First-principles data

PBEsol + dilute-defect thermodynamics predicts that an Al_i center in CaAl4 (space group I4/mmm, #139) (remark: not checked against measurements) has an effective formation energy at low temperature (stoichiometric crystal) of 1.67 eV.

ωB97M-V/SMD//B3LYP-D4 gives Si(NHSiH3)(OSiH3)(OH)–NHSiH3 in aqueous solution (before any attack on the bond shown by the dash) a Si-N Wiberg bond order (bond to the leaving group) of 0.77, an intrinsic atomic orbital charge on the central Si of 1.85 e, an intrinsic atomic orbital charge on the leaving N of -1.20 e, a HOMO energy of -9.837 eV and a LUMO energy (may be a diffuse state) of 0.784 eV.

GGA-PBEsol gives the band of the wag of SiH2 bonded to C and Ge (mixed with the rock of CH3 bonded to Si; Si-C stretch of CH3 bonded to Si; one mode per cell) at the reacting site after the step SiH3CH3(g) → SiH2CH3* + H* (at two bonded surface atoms (bare Ge and bare Ge)) on Ge(110) with adsorbed H covering the rest of the surface (1.4 nm² cell) (remark: the product may have lower forms) a harmonic wavenumber of 634 cm-1.

PBEsol ΔSCF on r2SCAN+rVV10 geometries gives an O atom (in O2; bonded to O, and to 2 Cu of the surface) of reacted O3 (split into O2 (on Cu) and O (on Cu)) on bare (111)-oriented copper surface (coverage 1.14 per nm²) (remark: other products may be lower) a core-level O 1s binding energy (from the Fermi level, calibrated to one measured line) of 530.71 eV.

HSE06 on r2SCAN+rVV10 geometries predicts that antipolar orthorhombic (Pbca) Hf0.5Zr0.5O2 with La on 12.5% of the cation sites and Ta on 12.5% of the cation sites (stress-free, one quasi-random Hf12Zr12La4Ta4O64 cell) (remark: not checked against measurements) has a calculated band gap (counting any defect levels) of 4.79 eV.

RPBE//r2SCAN+rVV10 gives the reaction O-Zr(NEtMe)3* + NH3 → O-Zr(NH2)(NEtMe)2* + HNEtMe (co-reactant's ligand exchange; following O-H* + Zr(NEtMe)4 → O-Zr(NEtMe)3* + HNEtMe; the grafted Zr is bonded to one O and one OH of the surface) on alpha-cristobalite SiO2 (101) surface, single silanol coverage 4.9 /nm² (1.63 nm² cell) (remark: not checked against measurements) an adsorption energy before reaction (negative if bound) of -0.21 eV, a reaction energy (from the separated reactants to the separated products) of -0.32 eV, a reaction energy (from the separated reactants to the separated products, at the best site found) of -0.61 eV, a reaction energy (from the separated reactants to the adsorbed products, before desorption) of 0.02 eV and a desorption energy of the gaseous product of -0.35 eV.

r2SCAN+rVV10 predicts that h-BN-like AlN constrained to flat layers with 8.33% cation-site B forming continuous columns along [0001] (stress-free, Al44B4N48 cell) has an effective coordination number of Al of 4.5, a mean bond length of Al of 1.929 Å, an effective coordination number of B of 3.2, a mean bond length of B of 1.630 Å, an effective coordination number of N of 4.1 and a mean bond length of N of 1.890 Å.

LAK on r2SCAN geometries gives an O atom (bonded to 1 In and 2 Ga at 1.83 to 2.13 Å) in amorphous indium gallium zinc oxide with an atomic ratio of In:Ga:Zn = 2:1:1 (defect-free, quenched sample 3) (remark: such values missed their lab check; a learned potential made the glass) a quadrupole coupling C_Q of ¹⁷O of 5.16 MHz.

HSE06 ΔSCF on r2SCAN+rVV10 geometries predicts that a Cl atom (bonded to Ga of the surface) of the adsorbed product of the step MoO2Cl2 → MoO2Cl* + Cl* on GaN(10-10) (clean surface) (coverage 1.01 per nm²) (remark: not checked against measurements; the product may have lower forms) has a core-level Cl 2p3/2 binding-energy shift (relative to Cl bonded to Mo in gaseous MoO2Cl2) of -3.59 eV.

ωB97X-D3(BJ) gives TS(PtCl2(CO)2 + Si2H6 → Pt(SiH3)Cl(CO)2 + SiH3Cl, gas-phase silylation) (singlet path, step 2 of 2) a magnitude of the imaginary frequency of 218 cm-1, a Pt-Si distance (additional bond between the two reactants) of 2.58 Å, a Pt-Si Mayer bond order (additional bond between the two reactants) of 0.47 and a total Hirshfeld charge on the first reactant's atoms of 0.05 e.

transition-state theory on optB88-vdW//r2SCAN+rVV10 predicts that bis(ethylbenzene)molybdenum adsorbed on a full inhibitor layer of aniline (bound by aniline + OH* → C6H6N* + H2O; 4.5 per nm²), less one molecule per cell, on amorphous Al2O3 with 7.2 OH/nm² (1.11 nm² cell) (remark: not checked against measurements; one patch of a glass that a learned potential made; the slab has a lower form; with estimated vibrations) has a Arrhenius activation energy of molecular desorption (250 °C) of 1.05 eV, a log10 of the rate constant of molecular desorption in s⁻¹ (150 °C) of 5.9, a log10 of the rate constant of molecular desorption in s⁻¹ (250 °C) of 8.3 and a log10 of the rate constant of molecular desorption in s⁻¹ (350 °C) of 9.9.

HSE gives a near-interface O vacancy with added NH, for a-Al2O3 on a-InGaZnO4 (0.2 Å into the amorphous InGaZnO4 from interface 1) (remark: one site in one model; the glass itself may hold the carrier; the passivant doesn't stay bonded at the defect; includes a wider rearrangement of the stack; an unsure charge correction; this method missed its lab check) a transition level above valence band of amorphous InGaZnO4 (+3/0) of 1.79 eV.

harmonic transition-state theory on optB88-vdW//rev-vdW-DF2 gives the reaction SiH3OC(CH3)(CHC(CH3)(O))* → acac* + SiH3* on Rh(211) (acac: acetylacetonate) (remark: the same calculation in rev-vdW-DF2 missed its lab check on barriers; a bond is so stretched that an adsorbate may be little more than its pieces; the path may rise further; it probably has a faster way to split; only an estimate, as no saddle converged; further bonds break past the saddle) a log10 of the backward rate constant in s⁻¹ (300 °C, per site at unit coverages) of -2.1.

HSE06 on r2SCAN+rVV10 geometries gives cation–anion codoped Pca2₁ HfO2 (Nb on 12.5% of cation sites, N on 6.25% of anion sites) (stress-free, one quasi-random Hf28Nb4O60N4 cell) (remark: not checked against measurements) a calculated band gap (counting any defect levels) of 3.89 eV.

HSE06 on r2SCAN geometries gives an O atom (bonded to 4 Zn; 3.61 Å from the defect) at interstitial H (charge -1; as a hydroxyl; nearest metals Ga at 2.3 Å, Ga at 2.5 Å, Ga at 2.6 Å, Zn at 3.1 Å and Zn at 3.1 Å) in amorphous Ga-Zn oxide (Ga:Zn = 1:2) (remark: such values missed their lab check; a learned potential made the glass; metals trap two of the electrons, and in HSE06 such forms are almost never as stable as charge +1) a quadrupole coupling C_Q of ¹⁷O of 5.35 MHz.

scalar-relativistic LDA predicts that a neutral V atom interacting with a neutral Cs atom in vacuum (lowest electronic state found, relative to the separate atoms) (remark: not checked against measurements) has an interaction energy (0.7 Å apart) of 638.1 eV, an interaction energy (0.8 Å apart) of 401.0 eV, an interaction energy (0.9 Å apart) of 262.3 eV, an interaction energy (1 Å apart) of 172.3 eV, an interaction energy (1.1 Å apart) of 112.5 eV and an interaction energy (1.2 Å apart) of 75.32 eV.

CCSD(T)//ωB97X-D3(BJ) predicts that the polar dissociation of an isolated SiCl2Br molecule to SiCl2⁺ and Br⁻ by electron impact (remark: not checked against measurements) has a thermochemical threshold energy at 0 K of 8.43 eV.

HSE06 on r2SCAN geometries predicts that an In atom (neighbours O at 2.03, 2.16 and 2.25 Å; nearest metal Ga at 2.83 Å; 2.94 Å from the defect) with the most spin in its sphere at an O vacancy holding one H (charge 0; as H on metal; the missing O was bonded to 3 Ga; nearest metals Ga at 1.8 Å, Ga at 2.0 Å, Ga at 2.3 Å, In at 2.9 Å and Zn at 3.1 Å) in amorphous indium gallium zinc oxide with an atomic ratio of In:Ga:Zn = 1:4:1 (remark: a learned potential made the glass; the structure isn't a minimum in HSE06; this form is never the stable one in HSE06) has a net s spin on the atom (in its PAW sphere) of 0.184 electrons, a net p spin on the atom (in its PAW sphere) of 0.079 electrons and a net d spin on the atom (in its PAW sphere) of 0.005 electrons.

PBEsol ΔSCF on r2SCAN+rVV10 geometries gives a Br atom (bonded to Ti, and to Al of the surface; one of 4 alike) of intact adsorbed TiBr4 on NiAl(110) (clean surface) (coverage 1.08 per nm²) (remark: not checked against measurements) a core-level Br 3d5/2 binding-energy shift (relative to Br bonded to Ti in gaseous TiBr4, after adding the adsorbate-free surface's work function) of -2.21 eV.

optB88-vdW//rev-vdW-DF2 predicts that Al(N(CH3)2)3* + TiCl4* → Al(N(CH3)2)3Cl* + TiCl3* on the Al-terminated Al3Ti(110) surface (remark: the same calculation in rev-vdW-DF2 missed its lab check) has an activation barrier from the separately adsorbed reactants of 1.17 eV.

r2SCAN+rVV10//rev-vdW-DF2 predicts that adsorbed Ti(CH3CH(CH3)O)(NH3) on the nitrogen/titanium-terminated (100) surface of TiN (remark: the same calculation in rev-vdW-DF2 missed its lab check) has a formation energy (against Ti(s), CH4(g), H2O(g), NH3(g) and H2(g)) of 0.62 eV.

r2SCAN+rVV10//rev-vdW-DF2 gives IrH(CO)4(a) → IrH(CO)3(a) + CO(a) on the iridium (111) surface (remark: the same calculation in rev-vdW-DF2 missed its lab check; it probably has a faster way to split; no saddle, as the path falls straight to the products; a reactant or product has no intact minimum) an energy of the proposed path's top relative to the gas-phase reactant of -3.87 eV.

GGA-PBEsol predicts that diffusion of the Al vacancy along the coincidence interface of IrAl(110) with Ta-terminated WC-type TaN(0001) (matched at 9:16 surface cells, rotated by 5.9°, TaN strained by -0.4% and -4.2%) (remark: the same calculation in r2SCAN missed its lab check; an idealized interface) has a migration barrier (along [001]) of 1.92 eV, a migration barrier (along [1-10]) of 1.92 eV, a migration barrier in the easiest direction minus the bulk's of -0.54 eV and a migration barrier in the easiest direction minus the bulk's, plus the segregation energy of 0.34 eV.

r2SCAN ΔSCF on r2SCAN+rVV10 geometries predicts that a C atom (bonded to 2 H, C and Ru; one of 2 alike) of intact adsorbed tricarbonyl(2,3-dimethylbutadiene)ruthenium on RuAl(110) (clean surface) (coverage 1.00 per nm²) (remark: not checked against measurements; at best metastable, as a reacted form is lower) has a core-level C 1s binding-energy shift (relative to C bonded to 2 H, C and Ru in gaseous Ru(dmbd)(CO)3, after adding the adsorbate-free surface's work function) of -1.43 eV, an initial-state part of the C 1s shift (relative to C bonded to 2 H, C and Ru in gaseous Ru(dmbd)(CO)3, after adding the adsorbate-free surface's work function) of 0.56 eV and a final-state (screening) part of the C 1s shift (relative to C bonded to 2 H, C and Ru in gaseous Ru(dmbd)(CO)3, after adding the adsorbate-free surface's work function) of -1.99 eV.